{"formula": "LaRh2P2", "sg": "I4/mmm, #139", "xc": "HSEsol", "calculated E_gap [eV]": 0.00}
{"formula": "LiLa2AgO2Se2", "sg": "P-4m2, #115", "xc": "GGA-PBEsol", "min. optical phonon freq. at Γ (imag. as negative) [cm⁻¹]": 57.61, "average ε_∞": 6.881, "polarization-averaged long-wavelength refractive index": 2.623}
{"formula": "PbAt2", "sg": "P63mc, #186", "case": "-1.2% uniaxial strain along [11-20]", "xc": "CAM-B3LYP", "calculated smallest valence-to-conduction band gap at the same k-point [eV]": 4.525}
{"formula": "hcp ruthenium", "sg": "P63/mmc, #194", "case": "-2% uniaxial strain along [1-100]", "xc": "EAM (force field)", "strain energy per atom [meV atom⁻¹]": 7.506, "uniaxial normal stress (compression negative) [GPa]": -8.375}
{"formula": "ordered Zr0.5Ti1.5Ta", "sg": "P4/mmm, #123", "xc": "HSE03", "calculated E_gap [eV]": 0.00}
{"formula": "Na2YSbO4", "sg": "P2/m, #10", "xc": "optB86b-vdW", "formation energy per atom [eV/atom]": -2.24}
{"formula": "dinickel phosphide", "sg": "I4/mcm, #140", "case": "at 8 GPa", "xc": "r²SCAN", "min. optical phonon freq. at Γ (imag. as negative) [cm⁻¹]": 28.43}
{"formula": "Mg4SeTe3", "sg": "R3m", "case": "-2.4% biaxial strain in the (0001) plane", "xc": "MACE-MPA-0 (machine-learned potential)", "volume [Å3/atom]": 31.4}
{"formula": "ordered InP0.4As0.4Sb0.2", "sg": "I-4m2, #119", "xc": "PET-OMat-S (machine-learned potential)", "min. optical phonon freq. at Γ (imag. as negative) [cm⁻¹]": 37.54, "directionally averaged lattice thermal conductivity κ_L at room temperature [W/(m·K)]": 11.35, "lattice thermal conductivity perpendicular to the c axis at room temperature [W/(m·K)]": 13.00, "average lattice thermal conductivity of the isotopically pure crystal at room temperature [W/(m·K)]": 11.38}
{"formula": "La2CuSi", "sg": "Pmm2, #25", "xc": "PET-OMat-S (machine-learned potential)", "remark": "without LO-TO splitting", "highest phonon wavenumber at q = 0 (without LO–TO splitting) [cm⁻¹]": 233}
{"formula": "ordered Mg0.4Zn0.6S0.2Se0.8", "sg": "R3m, #160", "xc": "PBE0", "bulk elastic modulus [GPa]": 58}
{"formula": "BaMgAlSn2", "sg": "I-4m2", "xc": "HSE", "remark": "without LO-TO splitting", "highest phonon wavenumber at q = 0 (without LO–TO splitting) [cm⁻¹]": 245}
{"formula": "Sc2HfLi", "sg": "P4/mmm, #123", "xc": "HSE", "C13 [GPa]": 27.17, "C33 [GPa]": 44.67, "C44 [GPa]": 23.10, "Hill-averaged Poisson ratio": 0.290, "longitudinal wave speed c_L in a polycrystal [km/s]": 3.711, "speed of sound (shear waves, polycrystal) [km/s]": 2.017}
{"formula": "ordered LaSn0.25Ge0.75", "sg": "Cm, #8", "case": "-3% biaxial strain in the (010) plane", "xc": "SCAN", "average DOS within approximately ±0.2 eV of the Fermi level [states/eV per atom]": 0.886}
{"formula": "MgHfCuZn", "sg": "Imm2", "xc": "BEEF-vdW", "average DOS within approximately ±0.4 eV of the Fermi level [states/eV per atom]": 0.386}
{"formula": "CdZn2SeTe2", "sg": "P2, #3", "case": "+1.2% uniaxial strain along [010]", "xc": "HSE", "remark": "without LO-TO splitting", "highest phonon wavenumber at q = 0 (without LO–TO splitting) [cm⁻¹]": 198}
{"formula": "Pb2Sn2HgS5", "sg": "Cm, #8", "xc": "GGA-PBEsol", "min. optical phonon freq. at Γ (imag. as negative) [cm⁻¹]": 26.56}
{"formula": "MgZn3Te4", "sg": "Pm", "xc": "GGA-PBEsol", "remark": "doubtful", "low-frequency dielectric constant": 10.4}
{"formula": "AlBN2", "sg": "P-4m2", "case": "+2.25% shear strain between [100] and [001]", "xc": "GLLB-SC", "calculated smallest valence-to-conduction band gap at the same k-point [eV]": 5.372}
{"formula": "Si4C3Ge", "sg": "I-42m, #121", "case": "at 7.5 GPa", "xc": "r²SCAN", "calculated E_gap [eV]": 0.32}
{"formula": "MgSc2GeO6", "sg": "P-3m1, #164", "case": "+0.8% biaxial strain in the (0001) plane", "xc": "GGA-PBEsol", "remark": "without LO-TO splitting", "highest phonon wavenumber at q = 0 (without LO–TO splitting) [cm⁻¹]": 766}
{"formula": "ScInTe3", "sg": "P21/m, #11", "xc": "GGA-PBEsol", "harmonic mean of the directional hole effective masses [m₀]": 0.271, "Voigt–Reuss–Hill shear modulus [GPa]": 12.42, "Young's modulus (Voigt–Reuss–Hill average) [GPa]": 32.24, "Hill-averaged Poisson ratio": 0.298, "longitudinal wave speed c_L in a polycrystal [km/s]": 2.792}
{"formula": "KNdTe2", "sg": "R-3m, #166", "xc": "BEEF-vdW", "remark": "doubtful: it includes the strain energy of another functional's geometry", "formation energy per atom [eV/atom]": -1.43}
{"formula": "V2Fe", "sg": "Cmcm, #63", "case": "on the lattice of Ti2Fe", "xc": "r²SCAN", "remark": "doubtful", "average DOS within approximately ±0.2 eV of the Fermi level [states/eV per atom]": 0.832, "spin polarisation near the Fermi level [%]": 35.65, "maximum spin magnetic moment on a single atom [μ_B]": 2.589}